Simulation summary

Formula  Symmetry  Functional  Elastic constant C13 [GPa]  Elastic constant C33 [GPa]  Elastic constant C44 [GPa]  Largest spin moment on one atom [μB]  Poisson's ratio (Hill average)  Longitudinal speed of sound in a polycrystal [km/s]
Zr4VC4  No. 87  PBEsol  91.14  434.7  113.0  0.490  0.220  7.619